{"formula": "ZrWTe₈", "sg": "P422", "case": "+1.2% biaxial strain parallel to (001)", "xc": "PBEsol", "ε_⊥ (normal to the (001) plane) [%]": -0.412}
{"formula": "ordered Cd₀.₈Hg₀.₂Te", "sg": "I4̄", "case": "+1% biaxial strain parallel to (001)", "xc": "PBEsol", "ε_⊥ (normal to the (001) plane) [%]": -1.368}
{"formula": "LaYAl2O6", "sg": "I-42m", "case": "-3.6% biaxial strain in the (001) plane", "xc": "PBEsol", "ε_⊥ (normal to the (001) plane) [%]": 2.922}
{"formula": "ScSi₂NbO₈", "sg": "I4̄m2", "case": "+3.6% biaxial strain parallel to (001)", "xc": "PBE", "ε_⊥ (normal to the (001) plane) [%]": -1.968}
{"formula": "TaAs", "sg": "I41md", "case": "-1% biaxial strain in the (001) plane", "xc": "PBEsol", "ε_⊥ (normal to the (001) plane) [%]": 1.085}
{"formula": "TiVO₄", "sg": "I4̄m2", "case": "+2.4% biaxial strain parallel to (001)", "xc": "PBE", "ε_⊥ (normal to the (001) plane) [%]": -3.329}
{"formula": "SiO₂", "sg": "C2/c", "case": "-2.25% biaxial strain parallel to (001)", "xc": "PBE", "ε_⊥ (normal to the (001) plane) [%]": -0.045}
{"formula": "ordered Hf₀.₅Zr₀.₅GeO₄", "sg": "I4̄", "case": "-3% biaxial strain parallel to (001)", "xc": "r2SCAN", "ε_⊥ (normal to the (001) plane) [%]": 2.813}
{"formula": "SnSi₂Ge₃", "sg": "I4̄m2", "case": "+3% biaxial strain parallel to (001)", "xc": "PBEsol", "ε_⊥ (normal to the (001) plane) [%]": -2.584}
{"formula": "BaCuRuAs₂", "sg": "I4̄m2", "case": "+0.5% biaxial strain parallel to (001)", "xc": "r2SCAN", "ε_⊥ (normal to the (001) plane) [%]": -0.586}
{"formula": "LiInO2", "sg": "P4/nmm", "case": "+0.75% biaxial strain in the (001) plane", "xc": "PBE+D3(BJ)", "ε_⊥ (normal to the (001) plane) [%]": -0.493}
{"formula": "ordered In₀.₅Al₀.₅P", "sg": "P4̄m2", "case": "+0.8% biaxial strain parallel to (001)", "xc": "PBE", "ε_⊥ (normal to the (001) plane) [%]": -0.839}
{"formula": "MnFeNi₆", "sg": "P4/mmm", "case": "+2% biaxial strain parallel to (001)", "xc": "PBE", "ε_⊥ (normal to the (001) plane) [%]": -2.268}
{"formula": "ScBSe₃", "sg": "I4̄m2", "case": "+1.5% biaxial strain parallel to (001)", "xc": "PBE", "ε_⊥ (normal to the (001) plane) [%]": -0.531}
{"formula": "Cu₂WS₄", "sg": "P4̄2m", "case": "-1.5% biaxial strain parallel to (001)", "xc": "PBE+D3(BJ)", "ε_⊥ (normal to the (001) plane) [%]": 0.898}
{"formula": "FeCo₂Ni", "sg": "P4/mmm", "case": "+1.2% biaxial strain parallel to (001)", "xc": "PBEsol", "ε_⊥ (normal to the (001) plane) [%]": -1.396}
{"formula": "ordered Cd₀.₅Hg₀.₅Se", "sg": "P4̄m2", "case": "+1% biaxial strain parallel to (001)", "xc": "PBEsol", "ε_⊥ (normal to the (001) plane) [%]": -1.573}
{"formula": "CuSn3O4", "sg": "P4mm", "case": "+3% biaxial strain in the (001) plane", "xc": "r2SCAN+rVV10", "ε_⊥ (normal to the (001) plane) [%]": -3.083}
{"formula": "ScTaFe₃Pt₃", "sg": "P4̄m2", "case": "+2% biaxial strain parallel to (001)", "xc": "PBE", "ε_⊥ (normal to the (001) plane) [%]": -2.283}
{"formula": "CoPtNi₂Al₄", "sg": "I4/mmm", "case": "-1% biaxial strain parallel to (001)", "xc": "PBE", "ε_⊥ (normal to the (001) plane) [%]": 1.491}
{"formula": "PtS", "sg": "P4₂/mmc", "case": "+2% biaxial strain parallel to (001)", "xc": "PBEsol", "ε_⊥ (normal to the (001) plane) [%]": -1.659}
{"formula": "Ca₂CrO₄", "sg": "I4/mmm", "case": "+1.5% biaxial strain parallel to (001)", "xc": "PBE", "ε_⊥ (normal to the (001) plane) [%]": -1.073}
{"formula": "InTlSe2", "sg": "I4/mcm", "case": "+0.75% biaxial strain in the (001) plane", "xc": "LDA", "ε_⊥ (normal to the (001) plane) [%]": -0.477}
{"formula": "GeSi5", "sg": "I-4m2", "case": "-0.75% biaxial strain in the (001) plane", "xc": "PBE", "ε_⊥ (normal to the (001) plane) [%]": 0.553}
{"formula": "HfGeSi4N8", "sg": "I-4", "case": "-3% biaxial strain in the (001) plane", "xc": "PBE", "ε_⊥ (normal to the (001) plane) [%]": 4.460}
{"formula": "ordered Ge₀.₅Si₀.₅O₂", "sg": "I4₁md", "case": "+0.5% biaxial strain parallel to (001)", "xc": "PBEsol", "ε_⊥ (normal to the (001) plane) [%]": -0.275}
{"formula": "ordered LiTa₀.₅Nb₀.₅O₃", "sg": "I4mm", "case": "+1.5% biaxial strain parallel to (001)", "xc": "PBEsol", "ε_⊥ (normal to the (001) plane) [%]": -1.214}
{"formula": "LaAlO₃", "sg": "I4/mcm", "case": "+1% biaxial strain parallel to (001)", "xc": "PBE", "ε_⊥ (normal to the (001) plane) [%]": -0.754}
{"formula": "La₂PdCuSb₄", "sg": "P4̄m2", "case": "-1.5% biaxial strain parallel to (001)", "xc": "PBEsol", "ε_⊥ (normal to the (001) plane) [%]": 1.905}
{"formula": "YErV₂O₈", "sg": "I4̄", "case": "+3% biaxial strain parallel to (001)", "xc": "PBEsol", "ε_⊥ (normal to the (001) plane) [%]": -2.572}
{"formula": "Fe₂Pt₃Ni₃", "sg": "P4mm", "case": "-2% biaxial strain parallel to (001)", "xc": "PBEsol", "ε_⊥ (normal to the (001) plane) [%]": 2.619}
{"formula": "Zn₃S₂Te", "sg": "I4̄m2", "case": "-3% biaxial strain parallel to (001)", "xc": "PBE", "ε_⊥ (normal to the (001) plane) [%]": 3.376}